First-principles data

At the ωB97X-D3(BJ) level, gaseous GaMe(iPr)⁻ (singlet, anion of: isopropyl(methyl)gallium) shows a distance from the Ga centre to the nearest ligand C atom of 2.091 angstrom, a longest Ga–C distance from the central atom to a ligand of 2.107 angstrom and a C-Ga-C bond angle of 96 degrees. At the rev-vdW-DF2 level, HCOOH* + O* → HCOO* + OH* on Mo(110) predosed to 6.2 O per nm² (1.12 nm² cell) (remark: the layer rearranges into a higher form than its reference, and a lower one may exist) shows a TS O···H distance (bond cleavage) of 1.26 angstrom, a r(H···O) of the newly forming bond in the transition structure of 1.19 angstrom, a magnitude of the TS imaginary frequency with the slab atoms held fixed of 1026 cm-1, a net adsorbate charge at the transition state from Bader analysis of -1.82 e and a zero-point energy contribution to the forward activation barrier of -0.12 eV. According to optB88-vdW//r2SCAN+rVV10, the reaction toluidine → C7H8N* + H* (by N-H scission, opening one of the surface's Si-N bonds; toluidine = p-toluidine) on amorphous Si3N4 with surface densities of 4.3 NH2 and 4.3 NH per nm² (1.16 nm² cell) (remark: not checked against measurements; its edge-sharing tetrahedra may be unusually reactive; one patch of a glass that a learned potential made; the slab has a lower form) has a ΔE, separated reactants → adsorbed products of -1.29 eV. At the r2SCAN-D4//ωB97X-D3(BJ) level, dissociative ionization of gaseous Ru(CO)3(PF3) to Ru(CO)3⁺ + PF3 + 2e⁻ by electron impact (remark: not checked against measurements) shows a minimum energy thermochemically required for the reaction at 0 K of 9.45 eV. According to r2SCAN-D4//ωB97X-D3(BJ), cleavage of the AlH2(PH3)–H bond in gas-phase AlH3(PH3) (remark: not checked against measurements) has a bond cleavage energy at 0 K of 3.36 eV. According to HSE06, a phosphorus atom occupying a silicon lattice site in sinoite (disilicon dinitride oxide) (charge 0, spin 1/2, about C1 symmetry, nucleus: O with 1 Si at 1.65 Å and 1 P at 1.69 Å, 1.69 Å from the atom with the most spin) (remark: this charge is never the stable one) has an isotropic part of the ¹⁷O hyperfine tensor of -130 MHz, an axial component of the ¹⁷O hyperfine tensor, (A∥ − A_iso)/2 of -26.8 MHz, an eQV_zz/h at the ¹⁷O nucleus of -5.96 MHz, a ηQ of 0.71, a N↑ − N↓ in the atom's Voronoi cell of 0.169 electrons and a Ns↑ − Ns↓ in the atom's PAW sphere of 0.014 electrons. According to PBEsol + dilute-defect thermodynamics, interstitial Al in Al3Nb (space group I4/mmm) (D022 structure) (remark: not checked against measurements; a host atom left its site as it relaxed; may not be converged with the cell's size) has an effective defect formation energy in the stoichiometric compound at low temperature of 3.65 eV. At the r2SCAN on r2SCAN+rVV10 geometries level, a C atom (in C2F3O2; bonded to 3 F and C) of reacted CF3COOH (split into C2F3O2 (on Al) and H (on O)) on pristine (0001) facet of α-phase Al2O3 (coverage 0.73 per nm²) (remark: other products may be lower; less sure, as electrons probably drifted into a level that the hole pulls down) shows a Bader charge on core-ionised C, counting the hole's positive charge of 0.92 e and a Bader electron gain ΔN of the adsorbate in response to core ionization (overestimates the transferred charge) of 0.19. At the ωB97M-V/C-PCM//B3LYP-D4 level, H2PO4⁻-assisted hydrolysis of the Si–O bond in Si(OSiH3)2F-OSiH3 (SiO2 cluster model) in aqueous solution (3 further explicit waters, etchant at 1 mol/L, associative path) (remark: this method missed its lab check) shows a Gibbs free energy change at 25 °C on going from the separated reactants to transition state 4 (breaking of the Si-O bond) of 57.0 kJ mol⁻¹ and a ΔGPC relative to isolated reactants (T = 25 °C) of 34.6 kJ mol⁻¹. According to LAK on r2SCAN geometries, a Zn atom (neighbours O at 1.87, 2.03 and 2.24 Å; H at 1.60 Å; nearest metal Ga at 2.69 Å; 1.6 Å from the defect) at interstitial H (charge -1; as H on metal; nearest metals Zn at 1.6 Å, Zn at 1.7 Å, Zn at 2.9 Å, Ga at 3.2 Å and In at 3.5 Å) in amorphous indium gallium zinc oxide with an atomic ratio of In:Ga:Zn = 1:1:4 (remark: such values missed their lab check; a learned potential made the glass; usually not the lowest form at this charge; includes a lasting rearrangement of the glass) has a ⁶⁷Zn quadrupole coupling C_Q (eQV_zz/h) of 31.4 MHz and an asymmetry parameter η of the electric field gradient tensor of 0.83. At the ωB97M-V//ωB97X-D3(BJ) level, the gas-phase dissociation IrF2Cl2⁺ → IrFCl2⁺ + F (remark: not checked against measurements; a ground state's spin is unsure) shows a dissociation energy D_0 of 2.48 eV. According to rev-vdW-DF2, AlCl on Cu(111) (0.9 nm² cell) (remark: not checked against measurements; at best metastable in rev-vdW-DF2) has an average E_ads at 8.9 adsorbates/nm², negative for exothermic adsorption of -2.31 eV. At the transition-state theory with Eckart tunneling on CCSD(T)//ωB97X-D3(BJ) level, the gas-phase silylation reaction NbF5 + SiH2Cl2 → Nb(SiHCl2)F4 + HF (remark: not checked against measurements; its basis overbinds saddles with such heavy atoms, so the barrier is probably too low) shows a log10 k at 100 °C (high-pressure limit, k in cm³ molecule⁻¹ s⁻¹) of -38.8, a log10 k at 200 °C (high-pressure limit, k in cm³ molecule⁻¹ s⁻¹) of -33.7, a log10 k at 300 °C (high-pressure limit, k in cm³ molecule⁻¹ s⁻¹) of -30.3 and a log10 k at 400 °C (high-pressure limit, k in cm³ molecule⁻¹ s⁻¹) of -27.8. According to HSE06 ΔSCF on r2SCAN+rVV10 geometries, a surface Cl atom (bonded to O of the adsorbate; 0.3 Å above the adsorbate-free surface's top heavy atom) beside reacted atomic O (turned into ClO (with Cl from the slab, on Si)) on α-cristobalite SiO2(101) at a surface chlorine coverage of 4.9 nm⁻² (coverage 0.61 per nm²) (remark: its lab check passed, but had no case like this; other products may be lower; less sure, as electrons probably drifted into a level that the hole pulls down) has a BE(Cl 2p3/2) relative to E_vac of the surface prior to adsorption (single-line experimental calibration) of 207.24 eV. According to PBEsol ΔSCF on r2SCAN+rVV10 geometries, a surface Si atom (bonded to 4 Ni and Si, and to Si of the adsorbate; 0.1 Å above the adsorbate-free surface's top heavy atom) beside intact adsorbed SiH3 on bare NiSi (010) substrate (Pnma axes, b < a, c) (coverage 0.89 per nm²) (remark: its lab check passed, but had no case like this; the thin slab distorts; the surface is metastable, as it has a lower form; at best metastable, as a reacted form is lower) has a Si 2p3/2 core-level binding energy (CLBE, Fermi-level reference, aligned to one measured peak) of 99.46 eV and a XPS chemical shift of Si 2p3/2 from the substrate component of -0.31 eV. At the rev-vdW-DF2 level, Rh(acac)(CO)2 adsorbed on Rh(111) precovered with 10.2 Si per nm² (1.57 nm² cell, acac: acetylacetonate) (remark: this method missed its lab check on clean surfaces; it binds differently on the clean surface) shows an adsorption energy penalty vs. the clean surface (positive = weaker binding) of 0.29 eV. At the RPBE//rev-vdW-DF2 level, CH2CHCCH on Al-terminated θ-CuAl2(001) (remark: the same calculation in rev-vdW-DF2 missed its lab check) shows an adsorption energy, with more negative values meaning stronger binding of -1.81 eV and a formation energy w.r.t. CH4(g) + H2(g) of 5.31 eV. According to r2SCAN + Boltzmann transport with a constant mean free path, IrV2B2 (space group Pnnm) (r2SCAN structure, axes c < a < b) (remark: this method missed its lab check; the bands' parts of the mean Hall coefficient nearly cancel, so unequal scattering could change even its sign; so anisotropic that a polycrystal's value can lie far from the mean) has a nH(295 K) from the magnitude of the mean Hall coefficient of 9.30 ×10²² cm⁻³ and a Hall mobility at 295 K divided by the mean free path in nm of 0.497 cm2/V·s. According to RPBE//rev-vdW-DF2, CCHO/Ir(111) (remark: the same calculation in rev-vdW-DF2 missed its lab check) has a formation energy (gas-phase references: CH4, H2O, H2) of 3.33 eV. According to r²SCAN, Sn on Hf's site next to interstitial O in monoclinic HfO2 (space group P21/c) (charge -2) (remark: such values missed their lab check, which had only other elements; the frozen core may make Hf's shifts 10 to 20% too large) has a Hf 4f XPS binding energy shift from the pristine host (initial-state approximation, one atom 2.1 Å away from the defect center) of -0.27 eV, a Hf 4f XPS binding energy shift from the pristine host (initial-state approximation, one atom 2.3 Å away from the defect center) of -0.57 eV and a Hf 4f XPS binding energy shift from the pristine host (initial-state approximation, one atom 3.7 Å away from the defect center) of -0.42 eV. At the HSE06-D3(BJ)//r2SCAN+rVV10 level, the reaction Ru(tmm)(CO)3 → Ru(tmm)(CO)2* + CO (Ru(tmm)(CO)3 = tricarbonyl(trimethylenemethane)ruthenium) at a full inhibitor layer of ethanol (bound by EtOH + OH* → C2H5O* + H2O; 4.1 per nm²), less one molecule per cell, on amorphous TiO2 with 4.1 OH/nm² (1.46 nm² cell) (remark: not checked against measurements; an unconfirmed saddle; one patch of a glass that a learned potential made) shows a transition-state energy relative to the separated reactants of 0.96 eV, an activation barrier relative to the adsorbed state of 1.71 eV and a TS energy on the inhibited surface relative to that on the uninhibited surface, each at its best site of 0.16 eV. At the rev-vdW-DF2 level, an ordered monolayer of the carboxylic acid C12H24O2 (R-COOH → RCOO* + ½ H2, R = undecyl) on bare Co(0001) substrate (remark: not checked against measurements; a small difference, which magnifies errors) shows an energy change per molecule added on taking the packing density from 3.81 to 4.76 per nm² (negative if energy is released) of -2.0 eV and an energy change per molecule added on taking the packing density from 4.76 to 5.44 per nm² (negative if energy is released) of -1.4 eV. At the a collision-limit estimate on ωB97M(2)//PBE0-D3(BJ) level, the gas-phase reaction SnMe2Cl2 → SnMe2Cl + Cl (remark: not checked against measurements) shows an upper limit of log10 k∞ (k∞ in s⁻¹) at 200 °C of -26.6, an upper limit of log10 k∞ (k∞ in s⁻¹) at 300 °C of -19.0 and an upper limit of log10 k∞ (k∞ in s⁻¹) at 400 °C of -13.6. According to HSE06 on r2SCAN geometries, an O atom (neighbours Ga at 1.87 Å (which has 5 O), Zn at 1.96 Å (4 O), In at 2.11 Å (5 O); H at 2.25 Å; 2.25 Å from the defect) at interstitial H (charge 0; as H on metal; nearest metals Zn at 1.9 Å, In at 2.2 Å, Ga at 2.2 Å, Ga at 3.1 Å and Ga at 3.3 Å) in amorphous indium gallium zinc oxide with an atomic ratio of In:Ga:Zn = 1:3:2 (remark: a learned potential made the glass; the structure isn't a minimum in HSE06; this form is never the stable one in HSE06) has a Ns↑ − Ns↓ in the atom's PAW sphere of 0.005 electrons and a p-electron spin moment of the atom within its PAW sphere of 0.151 electrons.